First-principles data

According to PBEsol, polar orthorhombic (Pca21) Hf$_{0.5}$Zr$_{0.5}$O$_2$ with N on 3.12% of the anion sites and compensating vacancies on 1.56% of the O sites (Hf$_{16}$Zr$_{16}$O$_{61}$N$_2$ SQS (one configuration), (111) film strained biaxially by +2%, collective polarization reversal, o-t-o path) (remark: not checked against measurements) has a ΔE$_{sw}$ (switching barrier) of 36.5 meV per formula unit, an energy offset of the reversed-polarization state from the starting state, without dopant migration of -4.3 meV per formula unit and a P$_s$ along c (ΔP/2) of 45.2 μC/cm².

At the LDA level, polar o-Hf$_{0.5}$Zr$_{0.5}$O$_2$ with 6.25% of the cations replaced by Sr and 3.12% of the O sites left vacant as compensation (+2% biaxially strained (111) film, disorder represented by a single Hf$_{15}$Zr$_{15}$Sr$_2$O$_{62}$ SQS, concerted polarization flip via Pbcm as the oxygens pass between cations from one side of their plane to the other) (remark: not checked against measurements) shows a ΔE$_{sw}$ (switching barrier) of 141.0 meV per formula unit, an energy offset of the reversed-polarization state from the starting state, without dopant migration of 0.8 meV per formula unit and a P$_s$ along c (ΔP/2) of 66.1 μC/cm².

According to HSE06 on r2SCAN+rVV10 geometries, polar orthorhombic (Pca21) ZrO2 with N on 3.12% of the anion sites and compensating vacancies on 1.56% of the O sites ((001) film at +2% biaxial strain, Zr32O61N2 cell, uniform polarization reversal with the polar and spacer layers swapping roles) (remark: not checked against measurements; the path passes a structure below both polar states) has a ΔE$_{sw}$ (switching barrier) of 20.2 meV per formula unit.

According to LDA, polar orthorhombic (Pca21) ZrO2 with Se on 3.12% of the anion sites (stress-free, Zr32O62Se2 cell, uniform polarization reversal with the polar and spacer layers swapping roles) (remark: not checked against measurements) has a ΔE$_{sw}$ (switching barrier) of 100.2 meV per formula unit, an energy offset of the reversed-polarization state from the starting state, without dopant migration of 46.0 meV per formula unit and a P$_s$ along c (ΔP/2) of 62.1 μC/cm².

At the PBEsol level, silicon-doped wurtzite AlN (6.25% of the cation sites) with 2.08% compensating cation vacancies ((0001) film, biaxial strain ε = +2%, one Al$_{44}$Si$_3$N$_{48}$ quasirandom cell, lowest-lying unconstrained +P to −P path found, 48 f.u.) (remark: not checked against measurements) shows a ΔE$_{sw}$ (switching barrier) of 63.0 meV per formula unit.

At the r2SCAN+rVV10 level, polar o-Hf$_{0.5}$Zr$_{0.5}$O$_2$ with 6.25% of the cations replaced by Ba and 3.12% of the O sites left vacant as compensation (-2% biaxially strained (001) film, disorder represented by a single Hf$_{15}$Zr$_{15}$Ba$_2$O$_{62}$ SQS, concerted polarization flip via Pbcm as the oxygens pass between cations from one side of their plane to the other) (remark: not checked against measurements) shows a ΔE$_{sw}$ (switching barrier) of 114.3 meV per formula unit, an energy offset of the reversed-polarization state from the starting state, without dopant migration of -0.6 meV per formula unit and a P$_s$ along c (ΔP/2) of 57.7 μC/cm².

At the LDA level, polar o-Hf$_{0.75}$Zr$_{0.25}$O$_2$ with 12.5% of the cations replaced by Sc and 3.12% of the O sites left vacant as compensation (zero stress, one Hf$_{21}$Zr$_7$Sc$_4$O$_{62}$ SQS supercell, best unconstrained minimum-energy path found for switching 32 f.u.) (remark: not checked against measurements) shows a ΔE$_{sw}$ (switching barrier) of 18.4 meV per formula unit.

At the r2SCAN level, polar orthorhombic (Pca21) HfO2 with N on 3.12% of the anion sites and compensating vacancies on 1.56% of the O sites ((001) film at -2% biaxial strain, Hf32O61N2 cell, uniform polarization reversal with the polar and spacer layers swapping roles) (remark: not checked against measurements) shows a ΔE$_{sw}$ (switching barrier) of 87.3 meV per formula unit, an energy offset of the reversed-polarization state from the starting state, without dopant migration of 38.9 meV per formula unit and a P$_s$ along c (ΔP/2) of 56.3 μC/cm².